Computed values

## tetragonal BaPdAuGa₂ [P4/nmm]
DFT (r2SCAN) results
ρ: 8.74 g/cm3

## hexagonal Nb₂Ni₃Cu [P6₃/mmc]
DFT (r2SCAN) results
mean Bader atomic volume of niobium: 14.5 Å^3
mean Bader atomic volume of nickel: 12.3 Å^3
mean Bader atomic volume of copper: 11.9 Å^3